| compound | system | theory | remark | quadrupole coupling C_Q of ¹⁷O [MHz] | field-gradient asymmetry η |
|---|---|---|---|---|---|
| amorphous InGaZnO4 (cooled at 270 K/ps) | O atom (bonded to 3 Ga at 1.80 to 1.99 Å), defect-free, quenched sample 7 | DFT-r2SCAN | such values missed their lab check; a learned potential made the glass | 4.50 | 0.41 |